{"compound": "GaAl2PSb2", "space_group": "Imm2, orthorhombic", "method": "DFT (PBEsol)", "hole mass (harmonic mean over directions) [m_e]": 0.158, "shear modulus (Hill average) [GPa]": 33.98, "Young's modulus (Hill average) [GPa]": 85.97, "Poisson's ratio (Hill average)": 0.265, "Vickers hardness (empirical estimate) [GPa]": 5.131}